DFT results

With transition-state theory on r2SCAN-D4//PBE0-D3(BJ), we obtain for the gas-phase reaction Zr(NHMe)(OMe)3 → ZrH(OMe)3 + HN=CH2 (remark: not checked against measurements; the saddle lies below the separated products) a log10 k∞ (s⁻¹) at 200 °C of -6.6, a log10 k∞ (s⁻¹) at 300 °C of -3.2 and a log10 k∞ (s⁻¹) at 400 °C of -0.8.

Calculations on the gas-phase dissociative electron attachment e⁻ + Ga(NMe2)3 → Ga(NMe2)2⁻ + NMe2 with r2SCAN-D4//ωB97X-D3(BJ) (remark: not checked against measurements) yield a thermodynamic threshold (T = 0 K) of 1.28 eV.

Calculations on S on N's site in beta-Si3N4 [P63/m] (on the N site with 3 Si neighbours at a mean 1.73 Å, net spin 0 μB at charge +1 and 1 μB at charge 0) with DD-r2SCAN + one-dimensional multiphonon theory with HSE06 coupling (remark: one charge is never the lowest (negative U); one vibration describes it poorly; the carrier changes its orbital on the way; from an extrapolated curve; near or past the s-wave limit, so it only shows fast capture; such values missed their lab check badly, and real capture can be far faster) yield a direct non-radiative multiphonon capture cross-section for electrons at room temperature, defect initially in charge state +1 of 5.7e-13 cm².

With rev-vdW-DF2, we obtain for splitting of chemisorbed SiIOH into adsorbed SiOH and an iodine adatom on Si-terminated MoSi2(112) with the tetragonal structure (remark: this method missed its lab check) an activation energy from the adsorbed reactant of 0.09 eV.

With LAK on r2SCAN geometries, we obtain for an O atom (bonded to 3 Ga; 2.91 Å from the defect) at an O vacancy holding one H (charge -1; as H on metal; the missing O was bonded to 2 Ga and 2 Zn; nearest metals Ga at 1.1 Å, Ga at 1.7 Å, Zn at 2.5 Å, Ga at 3.2 Å and Zn at 3.4 Å) in gallium zinc oxide (amorphous, 2 Ga per 1 Zn) (remark: such values missed their lab check; a learned potential made the glass; metals trap two of the electrons, and in HSE06 such forms are almost never as stable as charge +1; includes a lasting rearrangement of the glass) a nuclear quadrupole coupling constant C_Q of ¹⁷O of 4.47 MHz.

Calculations on an O atom (bonded to 2 In and 1 Zn; 3.88 Å from the defect) at interstitial H (charge -1; as a hydroxyl; nearest metals In at 2.6 Å, In at 2.6 Å, Ga at 2.7 Å, Ga at 2.8 Å and In at 2.8 Å) in reduced-density amorphous InGaZnO4 (ρ = 5.24 g cm⁻³) with LAK on r2SCAN geometries (remark: such values missed their lab check; a learned potential made the glass; metals trap two of the electrons, and in HSE06 such forms are almost never as stable as charge +1) yield a nuclear quadrupole coupling constant C_Q of ¹⁷O of 3.89 MHz.

With PBEsol, we obtain for an isolated Sb adatom on W(110) (not reacted with the substrate) (remark: the same calculation in r2SCAN+rVV10 missed its lab check) a binding energy relative to the free atom (positive = bound) of 5.05 eV.

With r2SCAN+rVV10, we obtain for a freestanding (110)-oriented monoclinic Hf0.5Zr0.5O2 (P21/c) thin film with a thickness of 8 cation layers (Hf and Zr ordered in alternating planes, 1 × (O → NH) per face per 38 Å² surface cell) (remark: not checked against measurements; sensitive to the arrangement of H) a mean metal–ligand bond distance ⟨d⟩ in metal layer 1 numbered from the termination with the higher vacuum level of 2.083 Å, a mean metal–ligand bond distance ⟨d⟩ in metal layer 2 numbered from the termination with the higher vacuum level of 2.134 Å, a mean metal–ligand bond distance ⟨d⟩ in metal layer 3 numbered from the termination with the higher vacuum level of 2.127 Å, a mean metal–ligand bond distance ⟨d⟩ in metal layer 4 numbered from the termination with the higher vacuum level of 2.131 Å, a mean metal–ligand bond distance ⟨d⟩ in metal layer 5 numbered from the termination with the higher vacuum level of 2.131 Å and a mean metal–ligand bond distance ⟨d⟩ in metal layer 6 numbered from the termination with the higher vacuum level of 2.127 Å.

Calculations on breakdown of Mo(CH2CHCH2)3 already adsorbed on molybdenum (110) into Mo(CH2CHCH2)2* and CH2CHCH2* with r2SCAN+rVV10//rev-vdW-DF2 (remark: this method puts whole depositions too far uphill) yield a reaction energy with each species adsorbed separately of -1.43 eV.

Calculations on the reaction P-O + H2 → P-H + H-O of one molecule with one P-O bond in BPSG dielectric containing three boron and two phosphorus atoms per 14 silicon atoms (represented by Si28B6P4O75) (P–O scission at a site chosen as representative, 1.56 Å bond, target P bound to 4 O, leaving-group O shared by 1 P and 1 Si with a bridging angle of 147°) with transition-state theory on r2SCAN+rVV10 (remark: not checked against measurements; the glass is a bond-switching model; may be several orders of magnitude too high; the highest of 2 saddles; the H passes by way of another atom; a higher saddle may lie on the way; no tunnelling or back reaction) yield a log₁₀ of the elementary-step rate constant in s⁻¹ once the molecule has reached the bond, at 25 °C of -30.1 and a log10 per-bond rate (s⁻¹, equilibrated with 1 bar of gas, 25 °C) of -31.8.

Calculations on the gas-phase ligand exchange BBr3 + Zn(C2H5)2 → BBr2CH2CH3 + Zn(C2H5)Br with PBE0-D3(BJ)//ωB97X-D3(BJ) (remark: not checked against measurements) yield a heat of reaction ΔH at 298 K of -139.2 kJ mol⁻¹.

Calculations on one Bi atom on free-standing monolayer 1H-WSe2 with a vacancy of one W and all its six Se neighbours (where it lands) with r2SCAN+rVV10 yield a net Bader charge of Bi of -0.23 e, a Hirshfeld atomic spin moment, Bi of 0.04 μ_B, a net spin magnetization of 1 μ_B and a nearest-neighbour Bi–W distance of 3.07 Å.